Formula & Theory & Remark & Result \\
\hline
a-Si:H (30 at.% H, ρ = 1.919 g/cm³) & r2SCAN+rVV10 & a learned potential made the glass; this method failed its lab check; its conductivities tend to be low & Allen-Feldman thermal conductivity (100 K) 0.300 W/(m K); Allen-Feldman thermal conductivity (150 K) 0.382 W/(m K); Allen-Feldman thermal conductivity (200 K) 0.431 W/(m K); Allen-Feldman thermal conductivity (250 K) 0.462 W/(m K); Allen-Feldman thermal conductivity (400 K) 0.505 W/(m K); Allen-Feldman thermal conductivity (500 K) 0.517 W/(m K) \\
a-SiC$_{1.381}$ (ρ = 2.582 g/cm³) & r2SCAN+rVV10 & a learned potential made the glass; this method failed its lab check; its conductivities tend to be low & Allen-Feldman thermal conductivity (100 K) 0.496 W/(m K); Allen-Feldman thermal conductivity (150 K) 0.786 W/(m K); Allen-Feldman thermal conductivity (200 K) 0.990 W/(m K); Allen-Feldman thermal conductivity (250 K) 1.13 W/(m K); Allen-Feldman thermal conductivity (400 K) 1.34 W/(m K); Allen-Feldman thermal conductivity (500 K) 1.40 W/(m K) \\
amorphous Zr85Ta9La6 oxide & r2SCAN+rVV10 & a learned potential made the glass; this method failed its lab check; its conductivities tend to be low & Allen-Feldman thermal conductivity (100 K) 0.455 W/(m K); Allen-Feldman thermal conductivity (150 K) 0.651 W/(m K); Allen-Feldman thermal conductivity (200 K) 0.791 W/(m K); Allen-Feldman thermal conductivity (250 K) 0.889 W/(m K); Allen-Feldman thermal conductivity (400 K) 1.04 W/(m K); Allen-Feldman thermal conductivity (500 K) 1.09 W/(m K) \\
amorphous phosphorus-selenium (14 at.% P and 86 at.% Se) & r2SCAN+rVV10 & a learned potential made the glass; this method failed its lab check; its conductivities tend to be low & Allen-Feldman thermal conductivity (100 K) 0.131 W/(m K); Allen-Feldman thermal conductivity (150 K) 0.137 W/(m K); Allen-Feldman thermal conductivity (200 K) 0.139 W/(m K); Allen-Feldman thermal conductivity (250 K) 0.140 W/(m K); Allen-Feldman thermal conductivity (400 K) 0.142 W/(m K); Allen-Feldman thermal conductivity (500 K) 0.142 W/(m K) \\
amorphous indium-arsenic-tellurium-selenium (14 at.% In, 5 at.% As, 9 at.% Te and 72 at.% Se) & r2SCAN+rVV10 & a learned potential made the glass; this method failed its lab check; its conductivities tend to be low & Allen-Feldman thermal conductivity (100 K) 0.143 W/(m K); Allen-Feldman thermal conductivity (150 K) 0.150 W/(m K); Allen-Feldman thermal conductivity (200 K) 0.153 W/(m K); Allen-Feldman thermal conductivity (250 K) 0.155 W/(m K); Allen-Feldman thermal conductivity (400 K) 0.156 W/(m K); Allen-Feldman thermal conductivity (500 K) 0.157 W/(m K) \\
a-Si$_{19.9}$B$_{14.8}$Li$_{2.2}$O$_{63.1}$ & r2SCAN+rVV10 & a learned potential made the glass; this method failed its lab check; its conductivities tend to be low & Allen-Feldman thermal conductivity (600 K) 1.01 W/(m K) \\
a-Si$_{0.108}$C$_{0.892}$:H (26 at.% H, ρ = 2.274 g/cm³) & r2SCAN+rVV10 & a learned potential made the glass; this method failed its lab check; its conductivities tend to be low & Allen-Feldman thermal conductivity (600 K) 1.58 W/(m K) \\
a-Al$_{18.6}$Si$_{18.6}$O$_{58.4}$N$_{4.4}$ & r2SCAN+rVV10 & a learned potential made the glass; this method failed its lab check; its conductivities tend to be low & Allen-Feldman thermal conductivity (600 K) 1.36 W/(m K) \\